rev-vdW-DF2 gives Al substituting for Si (site 3 of 5) in SnSi5C3Ge3 in Pm (20% Al) (remark: doubtful: the average over energy may be far from the value at the Fermi level itself, and can even change the other way) a density of electronic states g(E) within roughly 0.4 eV on either side of the Fermi level of 0.101 states/eV per atom.